According to HSE06 on r2SCAN geometries, an O atom (bonded to 2 Ga and 1 Zn; 3.16 Å from the defect) at an O vacancy holding one H (charge +1; as H on metal; the missing O was bonded to 3 Ga; nearest metals Ga at 1.8 Å, Ga at 2.1 Å, Ga at 2.9 Å, Ga at 3.1 Å and Ga at 3.7 Å) in a-Ga-Zn-O (cation ratio Ga:Zn = 5:1) (remark: such values missed their lab check; a learned potential made the glass; includes a lasting rearrangement of the glass) has a ¹⁷O quadrupole coupling C_Q (eQV_zz/h) of 5.46 MHz.
At the HSE06 on r2SCAN geometries level, an O atom (bonded to 1 In and 2 Ga; 3.29 Å from the defect) at an O vacancy holding one H (charge +1; as H on metal; the missing O was bonded to 1 In and 2 Ga; nearest metals Ga at 1.7 Å, Ga at 1.8 Å, In at 2.6 Å, Ga at 3.3 Å and In at 3.7 Å) in a-In-Ga-O (cation ratio In:Ga = 1:5) (remark: such values missed their lab check; a learned potential made the glass) shows a ¹⁷O quadrupole coupling C_Q (eQV_zz/h) of 6.41 MHz.
According to HSE06 on r2SCAN geometries, an O atom (bonded to 3 In and 1 Zn; 2.61 Å from the defect) at an O vacancy (charge +2; the missing O was bonded to 2 In and 1 Ga; nearest metals Ga at 2.1 Å, In at 2.3 Å, In at 3.2 Å, In at 3.2 Å and Zn at 4.0 Å) in amorphous InGaZnO4 of low density (4.75 g/cm³) (remark: such values missed their lab check; a learned potential made the glass; includes a lasting rearrangement of the glass) has a ¹⁷O quadrupole coupling C_Q (eQV_zz/h) of -3.42 MHz.
According to HSE06 on r2SCAN geometries, an O atom (bonded to 2 Ga and 1 Zn; 2.31 Å from the defect) at interstitial H (charge +1; as a hydroxyl; nearest metals Ga at 2.3 Å, Zn at 2.6 Å, Zn at 2.6 Å, Ga at 3.1 Å and Zn at 3.1 Å) in a-Ga-Zn-O (cation ratio Ga:Zn = 2:1) (remark: such values missed their lab check; a learned potential made the glass) has a ¹⁷O quadrupole coupling C_Q (eQV_zz/h) of 4.38 MHz.